DFT results

N12 run on Mo6V (R-3m, rhombohedral) finished: calculated band gap = 0.00 eV
r2SCAN run on AgScBaS2Te (Cmcm, orthorhombic) finished: electron effective mass = 0.96 m_e
PET-OMAD-S+D3(BJ) (machine-learned potential) run on GaBP2 (R3m), +2% biaxial strain in the (0001) plane finished: energy relative to the unstrained cell = 8.755 meV/atom, mean in-plane stress, positive in tension = 4.405 GPa
PBEsol run on ScGd3O (Pm-3m, cubic), external pressure of 4.5 GPa (remark: not the ground state; without LO-TO splitting) finished: highest zone-center phonon = 371 cm-1
r²SCAN+rVV10 run on NbZr3Hf2N6 (P-6m2, hexagonal) (remark: doubtful: it includes the strain energy of another functional's geometry) finished: formation energy = -1.89 eV/atom
AM05 run on Co6RuFe2La3 (C2/m, monoclinic) (remark: doubtful: it includes the strain energy of another functional's geometry) finished: energy of mixing from LaRuCo2 and LaFeCo2 in the R-3m structure = -1.485 meV/atom
HSE06+D3 run on bromine (I4/m, tetragonal) (remark: doubtful: two programs disagree under rVV10) finished: calculated smallest direct gap = 2.905 eV
r²SCAN+rVV10+SOC run on Al2CuAgTe4 (I-4, tetragonal), +2% isotropic strain within the (100) plane finished: volume = 29.0 Å³/atom
PBEsol run on TiNi5P (P4/mmm) finished: lowest optical phonon at the zone centre (negative if imaginary) = 160.5 cm⁻¹
HSE06 run on Ca2Cd3Se4Te (Cm) finished: calculated smallest direct gap = 1.945 eV
LDA+SOC run on AlInBP3 (P3m1, trigonal) finished: calculated smallest direct gap = 0.162 eV
HSEsol run on NiPtIr2 (I-4m2, tetragonal), +1.5% isotropic strain within the (001) plane finished: volume = 13.3 Å³/atom
HSE06 run on NbTaAs2O10 (Amm2, orthorhombic) (remark: without LO-TO splitting) finished: highest zone-center phonon = 1035 cm-1
r²SCAN+D3(BJ) run on InAgRb2Cl6 double perovskite (Fm-3m, cubic) finished: volume = 27.7 Å³/atom
PBEsol run on Al3BP3As (Pmm2, orthorhombic) (remark: doubtful) finished: static dielectric constant = 11.7
LDA run on tetragonal PTO finished: mean electronic relative permittivity = 6.574, long-wavelength refractive index (mean over directions) = 2.564, birefringence (extraordinary less ordinary index) = -0.094 [experiment: electronic permittivity = 7 (300 K), refractive index = 2.75 (tetragonal, at 589 nm)]
HSE06 run on BaLi2S2 (I4/mmm, tetragonal) finished: lattice constant a = 3.954 Å, lattice constant c = 12.86 Å, density = 3.556 g/cm³, mean distance to the nearest neighbour = 2.611 Å
LDA run on NaCs2AsCl6 (Fm-3m, cubic) finished: volume = 26.6 Å³/atom
r2SCAN run on ZrRhBi (F-43m) finished: formation energy = -0.84 eV/atom
HSE06 run on Cd2MgSeTe2 (Imm2) finished: calculated smallest direct gap = 1.833 eV
r2SCAN run on Ni3FeMn4 (Fmm2, orthorhombic) (remark: doubtful: the cell isn't fully relaxed) finished: formation energy = 0.00 eV/atom
HISS+SOC run on In2TlMn3Ti6 (Cmmm, orthorhombic) finished: calculated band gap = 0.00 eV
PBEsol run on copper(III) fluoride (P6_322, hexagonal) finished: lowest optical phonon at the zone centre (negative if imaginary) = 160.5 cm⁻¹
WC run on NaCaLaBr6 (P3) finished: volume = 27.2 Å³/atom